First-principles data

transition-state theory on rev-vdW-DF2//r²SCAN+rVV10 predicts that the reaction Ru(tmm)(CO)3 → Ru(tmm)(CO)2* + CO (Ru(tmm)(CO)3 = tricarbonyl(trimethylenemethane)ruthenium) at a full inhibitor layer of (dimethylamino)trimethylsilane (bound by SiMe3(NMe2) + H* → SiC3H9* + C2H7N; 3.1 per nm²) on OH-covered m-HfO<sub>2</sub>(-111) (terminal hydroxyls: 2.3 nm⁻², bridging hydroxyls: 2.3 nm⁻²) (cell footprint 1.31 nm², gas pressure set to 10 Pa) (remark: not checked against measurements; from a constrained structure, not a true saddle; with estimated vibrations) has an activation energy for reaction out of the adsorbed state from the Arrhenius equation at 250 °C of 4.95 eV, a common logarithm of the forward reaction rate coefficient (per second, from the adsorbed state) at 250 °C of -34.9 and a log10 of the probability of reaction per gas-surface collision at 250 °C of -50.1.
transition-state theory on rev-vdW-DF2//r²SCAN+rVV10 gives the reaction [C11H19O2]* + Ru(tmm)(CO)3 → [C11H19O2]Ru(tmm)(CO)2* + CO (Ru(tmm)(CO)3 = tricarbonyl(trimethylenemethane)ruthenium) at a full inhibitor layer of 2,2,6,6-tetramethyl-3,5-heptanedione (enol) (bound by Hthd → C11H19O2* + ½ H2; 1.7 per nm²), less one molecule per cell, on bare TiN(100) slab (cell footprint 1.78 nm², gas pressure set to 10 Pa) (remark: not checked against measurements; a lower path may exist; a structure isn't fully relaxed; from a constrained structure, not a true saddle; its electronic state is in doubt; with estimated vibrations) an activation energy for reaction out of the adsorbed state from the Arrhenius equation at 250 °C of 3.89 eV, a common logarithm of the forward reaction rate coefficient (per second, from the adsorbed state) at 250 °C of -24.4 and a log10 of the probability of reaction per gas-surface collision at 250 °C of -34.6.
transition-state theory on rev-vdW-DF2//r²SCAN+rVV10 gives the reaction Mo(PhEt)2 → C16H19Mo* + H* (by C-H scission; Mo(PhEt)2 = bis(ethylbenzene)molybdenum) at a full inhibitor layer of butanethiol (bound by BuSH → C4H9S* + ½ H2; 6.1 per nm²) on clean W(110) (cell footprint 1.48 nm², gas pressure set to 10 Pa) (remark: not checked against measurements; a structure isn't fully relaxed; from a constrained structure, not a true saddle; the inhibitors move aside, over an unknown barrier; with estimated vibrations) an activation energy for reaction out of the adsorbed state from the Arrhenius equation at 250 °C of 6.19 eV, a common logarithm of the forward reaction rate coefficient (per second, from the adsorbed state) at 250 °C of -48.0 and a log10 of the probability of reaction per gas-surface collision at 250 °C of -62.8.
transition-state theory on ωB97M-V//r²SCAN+rVV10 gives the reaction CoCp(CO)2 → Co(C5H5)(CO)* + CO (CoCp(CO)2 = dicarbonyl(cyclopentadienyl)cobalt) at a full inhibitor layer of acetic acid (bound by AcOH + OH* → C2H3O2* + H2O; 0.7 per nm²) on methylated a-SiO<sub>2</sub> (SiOCH model) with 2.8 Si-CH<sub>3</sub> and 1.4 OH per nm² (cell footprint 1.45 nm², gas pressure set to 10 Pa) (remark: not checked against measurements; its electronic state is in doubt; one patch of a glass that a learned potential made; the slab may have a lower form; with estimated vibrations) an activation energy for reaction out of the adsorbed state from the Arrhenius equation at 250 °C of 1.63 eV, a common logarithm of the forward reaction rate coefficient (per second, from the adsorbed state) at 250 °C of -3.2, a log10 of the backward rate constant (s⁻¹) at 250 °C of 11.2 and a log10 of the probability of reaction per gas-surface collision at 250 °C of -13.6.